We ran r²SCAN on K3 N2 Na3 O8 (Pbcn) and found that its electron density of states mass is 0.51 m_e, its effective density of conduction states at 300 K is 9.2e+18 per cm³, its distance to the next conduction band is 0.54 eV, its hole mass is 12 m_e, its hole density of states mass is 11 m_e and its effective density of valence states at 300 K is 9.2e+20 per cm³.

When F6 Li1 Na1 Te1 (P4₂nm) is calculated with r²SCAN, the electron density of states mass is 13 m_e, the effective density of conduction states at 300 K is 1.2e+21 per cm³, the distance to the next conduction band is 0.00 eV, the hole mass is 6.2 m_e, the hole density of states mass is 23 m_e and the effective density of valence states at 300 K is 2.9e+21 per cm³.

We ran r2SCAN+rVV10 on Ac2 Ba1 Mn1 S5 (I4/mcm) and found that its electron density of states mass is 0.54 m_e, its effective density of conduction states at 300 K is 9.8e+18 per cm³, its distance to the next conduction band of its spin is 0.15 eV, its hole mass is 2.8 m_e, its hole density of states mass is 6.8 m_e and its effective density of valence states at 300 K is 4.5e+20 per cm³.

When Co1 Fe1 O7 P2 (P1) is calculated with r2SCAN+U, the electron density of states mass is 26 m_e, the effective density of conduction states at 300 K is 3.3e+21 per cm³, the distance to the next conduction band of its spin is 0.61 eV, the hole density of states mass is 22 m_e, the effective density of valence states at 300 K is 2.6e+21 per cm³ and the distance to the next valence band of its spin is 0.89 eV.

We ran r²SCAN on PrPmO2S (P3m1) and found that its electron density of states mass is 1.0 m_e, its effective density of conduction states at 300 K is 2.7e+19 per cm³, its distance to the next conduction band is 2.07 eV, its hole mass is 1.3 m_e, its hole density of states mass is 2.8 m_e and its effective density of valence states at 300 K is 1.2e+20 per cm³.

When Ge2TeI2 (R-3m) is calculated with r2SCAN+rVV10, the electron density of states mass is 2.1 m_e, the effective density of conduction states at 300 K is 7.7e+19 per cm³, the distance to the next conduction band is 0.00 eV, the hole mass is 0.38 m_e, the hole density of states mass is 0.40 m_e and the effective density of valence states at 300 K is 6.4e+18 per cm³.

When Mg1 Mn8 O30 Si10 (P1) is calculated with r2SCAN+U, the electron density of states mass is 7.4 m_e, the effective density of conduction states at 300 K is 5.1e+20 per cm³, the distance to the next conduction band of its spin is 2.34 eV, the distance to the conduction bottom of the other spin is 0.03 eV, the hole mass is 11 m_e and the hole density of states mass is 4.4 m_e.

When Cs4 Ir1 O4 (I4/m) is calculated with r2SCAN+rVV10, the electron density of states mass is 11 m_e, the effective density of conduction states at 300 K is 9.1e+20 per cm³, the distance to the next conduction band of its spin is 0.00 eV, the hole mass is 21 m_e, the hole density of states mass is 11 m_e and the effective density of valence states at 300 K is 9.6e+20 per cm³.